surface reaction AlHBr<sub>2</sub>_ads → AlHBr_ads + Br_ads on single-crystal Mo(110) / harmonic transition-state theory on RPBE//rev-vdW-DF2 (remark: the saddle is mainly another motion than the bond's breaking) / log10 k<sub>fwd</sub> (s⁻¹) at 200 °C 11.5 / log10 k<sub>fwd</sub> (s⁻¹) at 300 °C 11.6 / log10 k<sub>fwd</sub> (s⁻¹) at 400 °C 11.7 / log10 of the reaction probability per incident gas molecule at 300 °C 0.0
CH<sub>3</sub>C(C)(CH<sub>3</sub>)NH<sub>2</sub>(a) → CH<sub>3</sub>C(C)CH<sub>3</sub>(a) + NH<sub>2</sub>(a) on the ruthenium (0001) surface / harmonic transition-state theory on rev-vdW-DF2 (remark: this method missed its lab check on barriers) / log10 k<sub>fwd</sub> (s⁻¹) at 200 °C 4.0 / log10 k<sub>fwd</sub> (s⁻¹) at 300 °C 5.6 / log10 k<sub>fwd</sub> (s⁻¹) at 400 °C 6.8 / common logarithm of the rate constant of the back reaction in s⁻¹ per site, at 300 °C and unit coverages 0.8
fragmentation of adsorbed AlH(CH<sub>3</sub>)<sub>2</sub>I into AlH(CH<sub>3</sub>)I and CH<sub>3</sub> adspecies on Al-terminated Al<sub>3</sub>Ti(110) / harmonic transition-state theory on rev-vdW-DF2 (remark: this method missed its lab check on barriers; a bond is so stretched that an adsorbate may be little more than its pieces; only an estimate, as no saddle converged) / log10 k<sub>fwd</sub> (s⁻¹) at 200 °C 10.6 / log10 k<sub>fwd</sub> (s⁻¹) at 300 °C 10.9 / log10 k<sub>fwd</sub> (s⁻¹) at 400 °C 11.1
surface step NbBr<sub>5</sub>* + SiH<sub>3</sub>* → NbBr<sub>4</sub>* + SiH<sub>3</sub>Br* on the silicon-terminated (10-12) face of NbSi<sub>2</sub> / harmonic transition-state theory on rev-vdW-DF2 (remark: this method missed its lab check on barriers; the surface itself rearranges; the barrier may be too low, as DFT didn't follow the whole path) / 200 °C forward rate constant per site at unit coverages, log10(k/s⁻¹) 1.9 / 300 °C forward rate constant per site at unit coverages, log10(k/s⁻¹) 3.8 / 400 °C forward rate constant per site at unit coverages, log10(k/s⁻¹) 5.2 / common logarithm of the rate constant of the back reaction in s⁻¹ per site, at 300 °C and unit coverages 1.2